## paraguanajuatite (bismuth selenide), Zn interstitial defect (Zn_i)
DD-RSH-CAM results
Zn–Se nearest-neighbour bond length for charge +2: 2.39 Å